Calculated properties

1. Nd3Mn8Sn4 (P63mc): DFT-PBE enthalpy of formation -0.15 eV per atom
2. CdVBiO6 (P-1): PBE+U conduction-band effective mass 0.89 m_0